DFT results

sinoite (disilicon dinitride oxide), H_O center | r2SCAN with HSE06 band edges (remark: the carriers may be the host's own; the host's gap may be too narrow; the carriers probably lie mostly on the host's atoms; this method missed its lab check) | transition level (-/+) above Ev: 3.77 eV | transition level (-/+) below Ec: 2.84 eV
wurtzite beryllium oxide, substitutional vanadium on the Be site | r2SCAN with HSE06 band edges (remark: less sure for a partly filled d or f shell; the host's gap may be too narrow; this method missed its lab check) | double acceptor level (2-/-) above Ev: 8.75 eV | double acceptor level (2-/-) below Ec: 0.81 eV
added Zn atom in a-MgAl₂O₄, lowest-energy site per supercell, averaged over supercells | PBEsol on r2SCAN geometries (remark: not checked against measurements; a learned potential made the glass) | transition level (0/2+) above Ev: 2.50 eV
Cr interstitial inside the layer of free-standing monolayer 2H-WSe₂ | HSE06 hybrid DFT (remark: the same atoms are lower as another defect; such values missed their lab check) | double donor level (+/2+) above Ev: -0.18 eV | double donor level (+/2+) below Ec: 2.26 eV | vacuum-aligned ε(+2/+1): -5.66 eV | donor level (0/+) above Ev: 0.75 eV | donor level (0/+) below Ec: 1.33 eV | vacuum-aligned ε(+1/0): -4.72 eV
added Mo atom in a-TiO₂, lowest-energy site per supercell, averaged over supercells | PBEsol on r2SCAN geometries (remark: not checked against measurements; a learned potential made the glass; this method may prefer other sites; charge or spin leaves the guest in some cells; an electronic state is unsure) | transition level (3+/4+) above Ev: 2.12 eV
α-alumina, As_O center, most favourable atomic arrangement for each defect charge | r2SCAN meta-GGA (remark: not checked against measurements) | donor level (0/+) above Ev: 2.91 eV | pressure coefficient of the (+1/0) charge transition level with respect to the valence band edge: 1 meV/GPa | pressure coefficient of the depth of the (+1/0) charge transition level below the conduction band edge: 49 meV/GPa
N on O's site in amorphous InGaZnO4 of low density (5.24 g/cm³), mean over sites | r2SCAN meta-GGA (remark: a learned potential made the glass; not checked against measurements, and a related check on crystals missed) | transition level (-/+) above Ev: 0.53 eV
free-standing GaTe monolayer with P at the Te site | dielectric-dependent range-separated hybrid r2SCAN (remark: the defect holds the carrier little better than the perfect sheet does; such values missed their lab check) | donor level (0/+) above Ev: 0.26 eV | donor level (0/+) below Ec: 2.58 eV | vacuum-aligned ε(+1/0): -5.83 eV
wurtzite zinc oxide, Bi_Zn center | HSE06 + a hydrogenic model with r2SCAN's band mass (remark: spin-orbit coupling matters here, and is left out; the host's gap may be too narrow) | donor level (0/+) above Ev: 2.51 eV | donor level (0/+) below Ec: 0.03 eV
Zn-for-W substitution in a freestanding 2H-phase WS₂ monolayer | dielectric-dependent range-separated hybrid r2SCAN (remark: such values missed their lab check) | double acceptor level (2-/-) above Ev: 2.70 eV | double acceptor level (2-/-) below Ec: 0.23 eV | vacuum-aligned ε(-1/-2): -3.73 eV
Si₂CN₄ (silicon carbodiimide nitride) (Aea2, #41), Ge_C center | G₀W₀@r2SCAN + r2SCAN relaxation energies (remark: the host's gap may be too narrow; not converged with the cell's size; not checked against measurements) | acceptor level (-/0) above Ev: 3.31 eV | double acceptor level (2-/-) above Ev: 4.64 eV
interstitial Al atom in OSG (SiCOH) with two methyl groups per three Si atoms, lowest-energy site per supercell, averaged over supercells | HSE06 on r2SCAN geometries (remark: not checked against measurements; the glass is a bond-switching model) | double donor level (+/2+) above Ev: 1.03 eV | donor level (0/+) above Ev: 5.26 eV
In-for-Mo substitution in a freestanding 2H-phase MoTe₂ monolayer | r2SCAN+rVV10 (remark: such values missed their lab check) | double acceptor level (2-/-) above Ev: 1.30 eV | double acceptor level (2-/-) below Ec: -0.13 eV | vacuum-aligned ε(-1/-2): -3.78 eV
monoclinic ZrO2 (P21/c), Li on Zr's site, in its lowest form at each charge | r2SCAN meta-GGA (remark: not checked against measurements) | transition level (3-/-) above Ev: 0.89 eV | pressure coefficient of the (-1/-3) charge transition level with respect to the valence band edge: 10 meV/GPa | pressure coefficient of the depth of the (-1/-3) charge transition level below the conduction band edge: -9 meV/GPa
an adatom of Au on free-standing monolayer SnS (puckered) | rev-vdW-DF2 (remark: such values missed their lab check) | donor level (0/+) above Ev: 0.43 eV | donor level (0/+) below Ec: 1.08 eV | vacuum-aligned ε(+1/0): -4.36 eV | acceptor level (-/0) above Ev: 0.62 eV | acceptor level (-/0) below Ec: 0.88 eV | vacuum-aligned ε(0/-1): -4.17 eV
ZB indium phosphide, Ir_In center, total spin moment of 1 μB in the +1 charge state and 2 μB in the 0 charge state | HISS (remark: the spin is unsure; this method missed its lab check) | donor level (0/+) above Ev: 0.75 eV | donor level (0/+) below Ec: 0.98 eV
interstitial O in a non-crystalline In-Ga-Zn mixed oxide (In:Ga:Zn = 1:1:2 by moles of metal), site hosting a peroxo group at defect charge 0, one O having Zn and In neighbors at 1.96 and 2.16 Å respectively, its partner two Zn at 2.00 and 2.25 Å | HSE06 hybrid DFT (remark: a learned potential made the glass; not checked against measurements, and a related check on crystals missed; one site in one model) | transition level (2-/0) above Ev: 1.73 eV
zinc-blende BP (F-43m), Cu on B's site | HSE06 hybrid DFT (remark: less sure for a partly filled d or f shell; this method missed its lab check) | donor level (0/+) above Ev: 0.28 eV | donor level (0/+) below Ec: 1.68 eV | acceptor level (-/0) above Ev: 0.75 eV | acceptor level (-/0) below Ec: 1.21 eV | double acceptor level (2-/-) above Ev: 1.53 eV | double acceptor level (2-/-) below Ec: 0.43 eV
added Co atom in a-CaMgSi₂O₆, lowest-energy site per supercell, averaged over supercells | PBEsol on r2SCAN geometries (remark: not checked against measurements; a learned potential made the glass; an electronic state is unsure; this method may prefer other sites) | acceptor level (-/0) above Ev: 3.38 eV
cristobalite-like germanium diselenide (I4̄2d, #122), Y_Ge center | DD-RSH-CAM (remark: this method missed its lab check) | transition level (-/+) above Ev: 0.88 eV | transition level (-/+) below Ec: 1.99 eV
alpha-GeTe (R3m), Bi on Te's site | r2SCAN+rVV10 with HSE06 band edges + a hydrogenic model with r2SCAN's band mass (remark: spin-orbit coupling matters here, and is left out; this method missed its lab check) | acceptor level (-/0) above Ev: 0.00 eV | acceptor level (-/0) below Ec: 0.72 eV
alpha-silicon nitride (P31c, #159), S_N center, Wyckoff position 6c, coordinated by 3 Si at an average distance of 1.73 Å | r2SCAN with HSE06 band edges (remark: a charge may not be stable; the host's gap may be too narrow; this method missed its lab check) | double acceptor level (2-/-) above Ev: 5.21 eV | double acceptor level (2-/-) below Ec: 0.92 eV
monoclinic hafnium oxide, Coᵢ center, total spin moment of 2 μB in the +1 charge state and 1 μB in the 0 charge state, with a metastable structure in the 0 charge state | DD-r2SCAN | donor level (0/+) above Ev: 5.39 eV | donor level (0/+) below Ec: 1.19 eV
wurtzite GaN (P63mc), interstitial W, net spin 0 μB at charge +4 and 1 μB at charge +3, in a metastable form at charge +3 | DD-r2SCAN | transition level (3+/4+) above Ev: 1.55 eV | transition level (3+/4+) below Ec: 2.14 eV